{"compound": "zinc-blende GeSi", "system": "Cu_Ge, ordered structure, -1 charge state", "method": "hybrid DFT (HSE06)", "remark": "rough, as its electronic state depends on the k-points; the force constants are rough", "longitudinal force constant ΦL(Cu–Si) for the 4 Si atoms nearest to Cu [eV/Å²]": 5.3}